Simulation summary

compound & symmetry & system & method & remark & result & observed \\
\hline
orthorhombic calcium titanate & Pnma & self-trapped hole (STH) & DFT-r2SCAN & By its imaginary polar vibration the perfect crystal would distort at 0 K, and these numbers are for the undistorted form & trapping energy 0.49 eV; level energy relative to the VBM (E − E_VBM) 1.44 eV; distortion energy E_dist 0.95 eV; activation energy for hopping 0.07 eV & - \\
orthorhombic GeTe (germanium telluride) & Pnma & (101) slab, Ge termination above Ge & r2SCAN+rVV10 & - & γ_surf 0.37 J/m² & - \\
monoclinic Na₂Ca₃B₅O₈(SO₄)₂(OH)₂Cl & C2/c & magnesium dopant on a sodium site & r2SCAN with HSE06 band edges & - & unpaired electron count at charge +1 0.00; unpaired electron count at charge 0 1; unpaired electron count at charge -1 0.00 & - \\
Ti5NiSb3 & P63/mcm & dilute Rh solute & DFT-r2SCAN & it replaces Ni & solution enthalpy at the solid solubility limit 0.79 eV; solute-induced volume change 4.5 Å³ per solute atom & - \\
monoclinic bismuth copper oxide (Bi₃CuO₆) & P2/m & (110) slab, O termination above O and BiO & DFT-r2SCAN & - & γ_surf 0.43 J/m² & - \\
Ti₂InN MAX phase & - & - & DFT-r2SCAN & - & calculated band-gap energy 0.00 eV & band gap 0 eV (Cr2AlC type, a metal, no gap) \\
orthorhombic Mg₂ZnSe₂S & Cmc2₁ & lithium dopant on a magnesium site, in the growth that favours it most & r2SCAN with HSE06 band edges & further charges may be stable & formation energy ΔEf with the Fermi level at the center of the bandgap 0.14 eV & - \\
Sr3ZnPdO6 & R-3c & Pd vacancy & DFT-HSE06 & further charges may be stable & E(2+/+) - E_VBM 0.25 eV; E_CBM - E(2+/+) 3.57 eV; E(+/0) - E_VBM 0.95 eV; E_CBM - E(+/0) 2.87 eV; E(0/2-) - E_VBM 1.39 eV; E_CBM - E(0/2-) 2.43 eV & - \\